Simulation summary

Compound  Case  Method  Remark  Result
baddeleyite-type HfO<sub>2</sub>  Hg<sub>Hf</sub> defect, lowest-energy structure taken separately for each charge  r2SCAN  the supercell may bias an open shell's anisotropy; not checked against measurements  slope of the formation energy with tensile biaxial strain in the (001) plane (charge -1, Fermi level at the valence band top) -188 meV/%; slope of the formation energy with tensile strain under uniaxial stress along [100] (charge -1, Fermi level at the valence band top) -89 meV/%
4H-SiC  H<sub>i</sub>–Va<sub>C</sub> complex, 4H polytype, charge -1, C1 symmetry, local vibrational mode: the highest of 2, an asymmetric Si-H-Si stretch  r2SCAN  rough, as the stretch pulls hard on its neighbours  isotope shift of the harmonic wavenumber (D in place of the defect's H) -469.4 cm-1; harmonic H/D wavenumber ratio (D in place of the defect's H) 1.389
otherwise clean Si(001)-2×1, strained by −3.0% in its plane  reaction Cl* + H* → HCl(g) (recombinative desorption) at the two atoms of one dimer (Si-Cl and Si-H), 2.22 nm² cell  HSE06-D3(BJ)//r²SCAN+rVV10  not checked against measurements  reaction energy (to the separated products) 2.79 eV
gas-phase protolysis Rh(Me-amd)(CO)2 + CH3OH → Rh(CH3O)(CO)2 + HMe-amd  HMe-amd: N,N'-dimethylacetamidine, Me-amd: N,N'-dimethylacetamidinate  transition-state theory with Eckart tunneling on PBE0-D3(BJ)//ωB97X-D3(BJ)  the same calculation in ωB97M-V missed its lab check on rates; in ωB97M-V at 300 °C it's limited by the products' separation, so only an upper bound  log10 of the rate constant in cm³ molecule⁻¹ s⁻¹ (100 °C, high-pressure limit) -24.8; log10 of the rate constant in cm³ molecule⁻¹ s⁻¹ (200 °C, high-pressure limit) -21.1; log10 of the rate constant in cm³ molecule⁻¹ s⁻¹ (300 °C, high-pressure limit) -18.6; log10 of the rate constant in cm³ molecule⁻¹ s⁻¹ (400 °C, high-pressure limit) -17.1